DFT results

Crystal, Space group, System, Method, Remark, Result
zinc blende polymorph of Zn₀.₆₇Mg₀.₃₃O with an anion-site S fraction of 8.33%, -, "zero external stress, random alloy modelled by one Zn₃₂Mg₁₆O₄₄S₄ SQS", HSE06 on r2SCAN+rVV10 geometries, not checked against measurements, "VBM relative to wurtzite, aligned at the anions 0.19 eV; CBM offset from the wurtzite phase with alignment at the anions -0.14 eV"
bare Al(111), -, "ordered monolayer of the phosphonic acid C18H39O3P (R-PO(OH)2 → RPO3* + H2, R = octadecyl), 4.15 molecules per nm², 2 per cell", optB88-vdW on rev-vdW-DF2 geometries, this kind of calculation missed its lab check; such changes were mostly too negative; noisy by about 0.05 eV; a thicker slab binds a little more weakly, work function shift ΔΦ on coating -1.05 eV
CaF₂ (bulk), Fm-3m, etch reaction CaF2(s) + C2H6(g) → CaF(C2H5)(g) + HF(g), rev-vdW-DF2//r2SCAN+rVV10, only r2SCAN+rVV10 has a lab check's verdict, energy of the overall reaction per atom removed 7.00 eV
amorphous In-Ga-Zn oxide (In:Ga:Zn = 1:1:2), -, "O atom (bonded to 1 In, 1 Ga and 2 Zn at 1.84 to 2.26 Å), defect-free, quenched sample 8", r2SCAN meta-GGA, such values missed their lab check; a learned potential made the glass, nuclear quadrupole coupling constant C_Q of ¹⁷O -1.63 MHz; asymmetry parameter η of the electric field gradient tensor 0.76
vapor-phase ligand metathesis of NbBr₅ with SiCl₄ giving NbBr₄Cl and SiBrCl₃, -, -, ωB97X-D3(BJ), -, S(products) − S(reactants) at 298 K and 1 bar 18.8 J/(mol K); vibrational zero-point term in ΔrH -0.2 kJ/mol
amorphous Ga-Zn oxide (Ga:Zn = 1:1), -, "O atom (bonded to 2 Ga and 2 Zn; 3.09 Å from the defect) at an O vacancy (charge +2; the missing O was bonded to 2 Ga and 1 Zn; nearest metals Ga at 1.9 Å, Zn at 2.0 Å, Ga at 2.7 Å, Ga at 3.3 Å and Zn at 3.4 Å)", LAK on r2SCAN geometries, such values missed their lab check; a learned potential made the glass, nuclear quadrupole coupling constant C_Q of ¹⁷O -2.13 MHz
Zn₂SiO₄ glass, -, "reaction Si-O + NH3 → Si-NH2 + H-O of one molecule with one Si-O bond, at one 1.63 Å bond picked for a low transition state, with the attacked Si bonded to 4 O, and the leaving O to 1 Si and 2 Zn at angles of 112° and 141° to the bond, with the molecule beside it, before it reacts", r2SCAN+rVV10, a learned potential made the glass; other bonds change too, q_Bader(attacked Si) 3.22 e; QTAIM charge of the leaving O atom -1.49 e; AIM charge on the nitrogen atom from the reactant molecule -1.28 e; Bader charge on the transferred H atom 0.48 e
GaAs (110) slab with every top Ga bonded to one OH and every top As to one H, -, "etch step *Ga + *AsH2 + HBr(g) → *Ga-Br + AsH3(g) (HBr turning AsH2 into AsH3; once the site has reacted with 1 HBr), surface unit cell of 1.35 nm²", HSE06-D3(BJ)//r2SCAN+rVV10, "not checked against measurements; the surface is metastable, as it has a lower form", reaction energy from the separated reactants to the separated products -0.17 eV
a shorted capacitor of polar (Pca21) Hf0.5Zr0.5O2 (001) between Ti-ended TiN(111) electrodes, -, "8 cation planes thick, ordered alloy, rock-salt TiN strained to fit the film, single domain, polarization counted from cubic fluorite, with Si in place of all the outermost cations at its top interface, polarized toward the top interface, planes counted from the interface that the polarization points away from", r2SCAN+rVV10, not checked against measurements; an interface reacted, mean net Bader charge on the cations of cation layer 1 2.19 e; mean net Bader charge on the cations of cation layer 2 2.67 e; mean net Bader charge on the cations of cation layer 3 2.67 e; mean net Bader charge on the cations of cation layer 4 2.67 e; mean net Bader charge on the cations of cation layer 5 2.67 e; mean net Bader charge on the cations of cation layer 6 2.67 e
intermediate in the aqueous cleavage of the Si-B bond of SiH2(OH)-BH3⁻ (a cluster model of boron-doped silicon) by water (helped by H3PO4), -, "3 further explicit waters, etchant at 1 mol/L, direct path with no adduct; at this point: with the bond whole", B3LYP-D4/C-PCM, -, d(Si–B) for the bond to the leaving group 2.219 Å
a-Ga-Zn-O (cation ratio Ga:Zn = 5:1), -, "H atom (neighbours Ga at 1.69 Å (which has 4 O), Ga at 1.87 Å (3 O); nearest O at 2.54 and 2.59 Å) at an O vacancy holding two H (charge 0; as two H on metals; the missing O was bonded to 2 Ga and 1 Zn; nearest metals Ga at 1.7 Å, Ga at 1.9 Å, Zn at 2.0 Å, Ga at 3.0 Å and Ga at 3.2 Å)", LAK on r2SCAN geometries, "such values missed their lab check, which had only other elements; a learned potential made the glass", nuclear quadrupole coupling constant C_Q of ²H 0.060 MHz; asymmetry parameter η of the electric field gradient tensor 0.18
"Ba/W co-substituted Pca2₁ ZrO₂ (Ba on 3.12% of cation sites, W on 3.12% of cation sites)", -, "at zero stress, single quasirandom Zr₃₀BaWO₆₄ supercell without domain walls, tensor axes: 1 long axis, 3 along P (P = 0 in fluorite)", r2SCAN meta-GGA, not checked against measurements, "effective piezoelectric coefficient d33,f of a clamped film along c -6.92 pm/V"
gas-phase oxidative addition Ir(C₂H₄)(acac) + CH₄ -> IrH(C₂H₄)(acac)(CH₃) (acac = acetylacetonate), -, acac: acetylacetonate, PW6B95-D3(BJ)//ωB97X-D3(BJ), the same calculation in ωB97M-V missed its lab check on transition metals' reaction enthalpies, enthalpy change from reactants to products at 298 K -81.7 kJ/mol
monoclinic CoGe, -, -, r2SCAN+SOC, not checked against measurements, ballistic conductance per unit area across the (001) plane 0.430 ×10¹⁵ S/m²; ballistic conductance per unit area across the (100) plane 0.331 ×10¹⁵ S/m²; ballistic conductance per unit area across the (010) plane 0.943 ×10¹⁵ S/m²; ballistic conductance per unit area across the (110) plane 0.903 ×10¹⁵ S/m²; ballistic conductance per unit area across the (101) plane 0.416 ×10¹⁵ S/m²; ballistic conductance per unit area across the (011) plane 0.832 ×10¹⁵ S/m²
"hydroxyl-covered m-HfO₂(1̄11) with terminal OH at 2.3/nm², bridging OH at 2.3/nm² and H₂O at 2.3/nm²", -, "surface Hf atom (bonded to 6 O, and to O of the adsorbate; 1.9 Å below the adsorbate-free surface's top heavy atom) beside intact adsorbed acetic acid, adsorption density 0.76 nm⁻²", HSE06 ΔSCF on r2SCAN+rVV10 geometries, "its lab check passed, but had no case like this; at best metastable, as a reacted form is lower; less sure for a transition metal in a compound", EB(Hf 4f7/2) − EB(substrate Hf 4f7/2) 0.40 eV
rock-salt PbSe, Fm-3m, "Nb on Pb's site, in the growth that favours it most, with chemical potentials relative to the elements of -0.69 eV for Nb and 0 eV for Pb", r2SCAN+rVV10 with HSE06 band edges, not checked against measurements, formation energy in the +3 charge state with the Fermi level at the valence band maximum -0.18 eV; formation energy in the +2 charge state with the Fermi level at the valence band maximum 0.32 eV; energy of defect formation with the Fermi level at the gap centre 0.90 eV